Calculated properties

Task: estimate the r2SCAN+rVV10 result for PbAgRb2Br5 in #36.
Answer: minimum silver–bromine bond distance d_min 2.61 angstrom, minimum lead–bromine bond distance d_min 3.01 angstrom and minimum rubidium–bromine bond distance d_min 3.33 angstrom

Q: What does r2SCAN+rVV10 give for Cs6Au2H3Cl in C2/m?
A: The zz component of the Cl electric-field-gradient tensor in its principal axis system is -0.28 ×10²¹ V/m², the electric field gradient asymmetry η at the chlorine nucleus is 0.93, the Cl quadrupolar coupling constant C_Q (absolute value) is 0.548 MHz and the highest NQR transition frequency for Cl is 0.311 MHz.

Task: estimate the r2SCAN+rVV10 result for AuAgSb4 in #10.
Answer: absorptive part of the interband relative permittivity at 3 eV 7.0 and absorptive part of the interband relative permittivity at 5 eV 2.2

Task: estimate the r2SCAN with spin–orbit coupling result for TlSc3B4O12 in #155.
Answer: spin splitting ΔE_VB 10 meV, coefficient α of the SOC-induced valence-band spin splitting 0.05 eV Å and conduction-band spin splitting 0.00 meV